Computed values

| Compound | Space group | Method | Remark | Result |
|---|---|---|---|---|
| K₃CuS₂ | I4₁/amd, tetragonal | PBEsol | doubtful | hole conductivity effective mass (directional harmonic mean) 2.478 m0 |
| BaAg₂SnSe₃Te | P1, triclinic | r2SCAN | - | effective mass of electrons 0.44 m0 |
| AuS₂TaO₇ | Cmcm, orthorhombic | DD-r2SCANH | - | calculated band gap 3.6 eV |
| YScNb₃C₄ | Cm, monoclinic | HISS | - | calculated band gap 0.0 eV |